Calculated properties

With DFT-PBEsol, we obtain for a 2-atom Co cluster on β-Si3N4(0001) with 6.0 Si-H and 6.0 NH per nm² (lowest form found, including any reaction with the surface) (remark: the same calculation in r2SCAN+rVV10 missed its lab check; it reacts with the surface, and a lower structure may well be missing) a cluster binding energy per atom vs. separated adatoms on the surface (positive = bound) of 0.87 eV, an excess energy per atom relative to the bulk metal of 2.31 eV and an average binding energy per atom of the supported cluster, free-atom reference (positive = bound) of 3.51 eV.